Calculated properties

compound & space group & system & functional & remark & result \\
\hline
OH adsorbed on amorphous SiO2 with 4.1 OH per nm² & - & intact molecule, surface coverage 0.69 nm^-2 & r2SCAN+rVV10 & distant slab atoms move, so it may depend on the cell's size; one small patch, and a learned potential made the glass; the surface is metastable, as it has a lower form; a bond of the surface opens & length of the shortest adsorbate-to-surface O-Si bond 1.60 Å; H-bond distance (shortest), adsorbate O-H donor, H···O acceptor 1.80 Å; largest change in O–H bond distance upon adsorption 0.001 Å \\
gas-phase reaction Si(NEtMe)4 → SiH(NEtMe)3 + MeN=CHMe & - & - & transition-state theory on ωB97M-V//PBE0-D3(BJ) & not checked against measurements & log10(k∞/s⁻¹) at 200 °C -22.7; log10(k∞/s⁻¹) at 300 °C -16.4; log10(k∞/s⁻¹) at 400 °C -12.0 \\
tetragonal BaTiO3(001) film (space group P4mm) between two short-circuited RuO2-terminated SrRuO3(001) electrodes & - & 17 cation planes with BaO outermost, ε_biaxial = -2%, SrRuO3 (Pm-3m perovskite) strained to the film's in-plane cell, sharp-interface monodomain model & LDA on r2SCAN+rVV10 geometries & not checked against measurements; sensitive to spin; carriers spilled into the film in r2SCAN+rVV10, so barriers and fields reflect a pinned band edge, not the interface & electric field in the film perpendicular to the interfaces (positive in the polarisation direction) -3.5 MV/cm \\
damiaoite (In2Pt) & - & crystal structure from r2SCAN & r2SCAN + spin-orbit coupling & - & areal ballistic conductance for transport normal to the (001) plane 0.769 ×10¹⁵ S/m²; areal ballistic conductance for transport normal to the (110) plane 0.745 ×10¹⁵ S/m²; areal ballistic conductance for transport normal to the (111) plane 0.783 ×10¹⁵ S/m² \\
[CoCl4]²⁻ in aqueous solution & - & tetrahedral, quartet & B3LYP-D4/C-PCM with no outer waters & - & ZPE 9.4 kJ/mol; harmonic vibrational wavenumber of the in-phase Co–ligand stretch 253 cm-1; Co coordination number 4 \\
β-Si3N4 & P63/m & Fe on Si's site, charge +1, spin 5/2, about Cs symmetry & HSE06 & a state with opposed spins is lower; not HSE06's ground state & total net spin on iron atoms 3.83 electrons; total net spin on nitrogen atoms 1.04 electrons; total net spin on silicon atoms 0.12 electrons \\
bare Cu(111) versus hydroxylated monoclinic ZrO2(-111), with 4.5 bridging OH per nm² & - & initial uptake of methoxo(methyl)bis(methylcyclopentadienyl)hafnium with no inhibitor, precursor at 10 Pa & transition-state theory on rev-vdW-DF2//r2SCAN+rVV10 (no better than guessing on published processes) & this method missed its lab check on sticking probabilities; first steps on ideal surfaces, not a film's selectivity; the limits are for a further step that takes 1 s or no time; this approach missed its lab check on selectivity; uptake on Cu(111) may be too high & lower bound on the orders of magnitude by which uptake is faster on Cu(111) than on ZrO2 at 150 °C -11.1; lower bound on the orders of magnitude by which uptake is faster on Cu(111) than on ZrO2 at 250 °C -8.9; lower bound on the orders of magnitude by which uptake is faster on Cu(111) than on ZrO2 at 350 °C -7.3; upper bound for the uptake rate on Cu(111) relative to that on ZrO2, as log10, at 150 °C -2.8; upper bound for the uptake rate on Cu(111) relative to that on ZrO2, as log10, at 250 °C -2.2; upper bound for the uptake rate on Cu(111) relative to that on ZrO2, as log10, at 350 °C -1.7 \\
cubic rhenium(VI) oxide & - & crystal structure from r2SCAN & r2SCAN + spin-orbit coupling + Boltzmann transport with a constant mean free path & the same calculation in r2SCAN missed its lab check & ordinary low-field Hall coefficient R_H at 295 K (negative for electrons) -2.46 ×10⁻¹⁰ m³/C \\
gas-phase reaction AlH2(vinyl) → AlH3 + C2H2 & - & - & PBE0-D3(BJ) & not checked against measurements & enthalpy change of the reaction at 298 K 204.5 kJ/mol; entropy of reaction, ΔS_rxn (T = 298 K, P = 1 bar) 119 J/(mol K) \\
H2O adsorbed on fluorinated MgO(111), with 13.1 bridging F per nm² & - & intact molecule, surface coverage 1.09 nm^-2 & r2SCAN+rVV10 & not checked against measurements & adsorption energy, negative when adsorption is favourable -0.14 eV \\
loss of one Cl atom from adsorbed Al(CH3)2Cl to the Al/Sc-terminated Al3Sc(111) surface, leaving Al(CH3)2* and Cl* & - & - & RPBE//rev-vdW-DF2 & no saddle, as the path falls straight to the products & peak energy of the proposed reaction pathway with respect to the adsorbed reactant 0.23 eV; maximum energy along the proposed reaction path, relative to the gas-phase reactant -0.36 eV \\
amorphous oxide with a metal composition of In:Ga:Zn = 3:1:2 & - & Ga atom (bonded to 4 O at 1.81 to 1.91 Å), non-defective cell, melt-quench realization 7 & HSE06 on r2SCAN geometries & such values missed their lab check; a learned potential made the glass & C_Q(⁷¹Ga) 25.3 MHz \\
a-InGaZnO4 (low density, 5.24 g/cc) & - & O atom (bonded to 3 In and 1 Zn; 3.10 Å from the defect) at an O vacancy holding one H (charge +1; as H on metal; the missing O was bonded to 1 In, 1 Ga and 1 Zn; nearest metals Ga at 1.5 Å, Zn at 2.4 Å, In at 3.3 Å, Zn at 3.4 Å and Zn at 3.4 Å) & HSE06 on r2SCAN geometries & such values missed their lab check; a learned potential made the glass & C_Q(¹⁷O) 5.40 MHz \\
Si(001)-2×1 with adsorbed H on all spectator sites & - & band of the Si-H stretch of SiH2 bonded to two Si (the higher in wavenumber of 2 such; one mode per cell) at the reacting site before the step Cl* + H* → HCl(g) (with one atom from each of two neighbouring top atoms that aren't dimerised (SiH-Cl and SiH-H); each site atom also has an outer H), slab model with a cell area of 2.4 nm² & PBEsol & - & mean bond length ⟨r⟩ of the stretching bonds 1.499 Å \\
the reaction AlH2(Me-amd)* → AlH2* + Me-amd* on Ir(111) & - & Me-amd: N,N'-dimethylacetamidinate & harmonic transition-state theory on rev-vdW-DF2 & this method missed its lab check on barriers; a bond is so stretched that an adsorbate may be little more than its pieces & log10 of the rate constant of the forward reaction in s⁻¹ at 200 °C 3.0; log10 of the rate constant of the forward reaction in s⁻¹ at 300 °C 4.1; log10 of the rate constant of the forward reaction in s⁻¹ at 400 °C 5.0; log10 k_b (s⁻¹ per site, unit coverages) at 300 °C 9.9 \\
an O vacancy near the interface of amorphous HfO2 on amorphous InGa3Zn2O8 & - & 2.5 Å into the amorphous InGa3Zn2O8 from interface 1, total charge +2, reaction: H in the O vacancy + H on a nearby anion → the vacancy + H2 & HISS & one path at one site in one model; not checked against measurements & forward reaction barrier 0.70 eV; backward barrier 0.21 eV; energy of the final state relative to the initial state 0.49 eV \\